DFT results

With DFT (r2SCAN), we obtain for wurtzite MgO in P6₃mc (calculated at 600 K) a κL,a of 46 W/(m·K), a LTC along the b-axis of 46 W/(m·K) and a κL along c of 58 W/(m·K).
With DFT (r2SCAN), we obtain for YInO₃ in P6₃cm (calculated at 600 K) a κL,a of 5.8 W/(m·K), a LTC along the b-axis of 5.8 W/(m·K) and a κL along c of 6.4 W/(m·K).